First-principles data

At the LAK on r2SCAN geometries level, an O atom (neighbours Ga at 1.83 Å (which has 4 O), In at 1.99 Å (4 O), Zn at 2.04 Å (4 O); 2.85 Å from the defect) at an O vacancy (charge 0; the missing O was bonded to 2 In and 1 Zn; nearest metals In at 1.8 Å, Zn at 2.1 Å, In at 2.5 Å, Ga at 3.1 Å and Ga at 3.6 Å) in amorphous InGaZnO4 of low density (5.24 g/cm³) (remark: such values missed their lab check; a learned potential made the glass) shows a quadrupole coupling C_Q of ¹⁷O of 4.71 MHz and a field-gradient asymmetry η of 0.84.
According to HSE06 on r2SCAN geometries, an O atom (bonded to 2 Ga and 1 Zn at 1.82 to 1.92 Å) in amorphous 1:3:2 indium-gallium-zinc oxide (defect-free, quenched sample 3) (remark: such values missed their lab check; a learned potential made the glass) has a quadrupole coupling C_Q of ¹⁷O of 5.13 MHz.
According to r2SCAN, an O atom (bonded to 3 In and 1 Zn at 2.02 to 2.26 Å) (the 2nd highest in coupling of 3 such) in amorphous 3:1:2 indium-gallium-zinc oxide (defect-free, quenched sample 4) (remark: such values missed their lab check; a learned potential made the glass) has a quadrupole coupling C_Q of ¹⁷O of 1.17 MHz and a field-gradient asymmetry η of 0.33.
According to HSE06 on r2SCAN geometries, an O atom (bonded to 1 In and 3 Zn; 3.58 Å from the defect) at an O vacancy (charge +2; the missing O was bonded to 2 In and 2 Zn; nearest metals In at 2.1 Å, Zn at 2.6 Å, Zn at 2.6 Å, In at 2.7 Å and Zn at 3.2 Å) in amorphous In-Zn mixed oxide with a molar In-to-Zn ratio of 1:3 (remark: such values missed their lab check; a learned potential made the glass; includes a lasting rearrangement of the glass) has a quadrupole coupling C_Q of ¹⁷O of 1.69 MHz.